Computed values

Formula & Symmetry & System & Method & Remark & Result \\
\hline
Al(CH$_3$)$_2$* dissociation into Al(CH$_3$)* and CH$_3$* on Mo(110) & - & - & rev-vdW-DF2 & this method missed its lab check; no saddle, as the path falls straight to the products; the top lies below the separated reactants or products & barrier along the proposed path, relative to the adsorbed reactant -0.04 eV \\
first transition state in the aqueous cleavage of the Si-F bond of SiF3-F by H3PO4 & - & 3 further explicit waters, etchant at 1 mol/L, associative path; at this point: Si-O forms and H transfer & B3LYP-D4/C-PCM & - & Si–F distance to the leaving group 1.586 Å; imaginary frequency magnitude 91 1/cm; bond-forming Si–O distance 2.214 Å; bond angle between the attacking and departing groups 82 ° \\
diamond cubic Si & - & complex formed by In at a substitutional site and the Fe interstitial, charge +1, spin 2, about Cs symmetry, nucleus: In with 4 Si at 2.50 to 2.65 Å and 1 Fe at 2.77 Å, part of the defect, 2.77 Å from the atom with the most spin & HSE06 & the isotropic part lacks core polarization & indium-115 isotropic HFC constant -7.38 MHz; axial component of the ¹¹⁵In hyperfine tensor, (A∥ − a$_{iso}$)/2 16.9 MHz \\
polar orthorhombic (Pca21) HfO2 with Zr on 50% of the cation sites, with the dopants filling adjacent cation planes in turn, normal to the polar phase's a axis & - & stress-free, Hf16Zr16O64 cell, uniform polarization reversal through the tetragonal structure & r²SCAN+rVV10 & this method missed its lab check; real films switch at far lower fields & E$_c$,int from the path's maximum slope, forward direction 14.8 MV/cm; intrinsic coercive field from max. dE/dP along the path, backward switching 14.9 MV/cm \\
wurtzite ZnO & P63mc & interstitial Ru & r²SCAN with HSE06 band edges & a lower state may be missing; an unsure finite-size correction & zero-phonon line (ZPL) for electron capture at q = +3 1.49 eV; structural relaxation energy after a defect of charge +3 captures an electron 0.70 eV; avg. phonon energy (e⁻ capture at q = +3) 54 meV; lower bound to the Huang-Rhys S factor for electron capture at a centre in charge state +3 12.9; classical barrier height E$_b$ for radiationless electron capture at defect charge +3 0.23 eV; PL band width W(300 K) for electron capture by the +3 state 0.52 eV \\
CuS$_2$ & Pnnm & at the r2SCAN equilibrium geometry, lattice constants ordered c < a < b & PBEsol & - & average Fermi velocity 6.11 ×10⁵ m/s \\
amorphous HfO2 with 6.7 OH per nm² & - & reaction O-H* + HfCl4 → O-HfCl3* + HCl at a full inhibitor layer of 2,2,6,6-tetramethyl-3,5-heptanedione (enol) (bound by Hthd + OH* → C11H19O2* + H2O; 1.7 per nm²), 1.19 nm² cell & r²SCAN+rVV10 & a surface atom is drawn up, over an unknown barrier; an unconfirmed saddle; one patch of a glass that a learned potential made & d(H–Cl) of the reacting pair at the TS 1.30 Å; d(Hf–O) of the reacting pair at the TS 1.88 Å; d(O–H) of the reacting pair at the TS 2.00 Å; d(Hf–Cl) of the reacting pair at the TS 3.78 Å \\
gaseous ReBr4 & - & name: rhenium tetrabromide & ωB97M-V//ωB97X-D3(BJ) & - & change in electronic energy from quartet to doublet 0.20 eV \\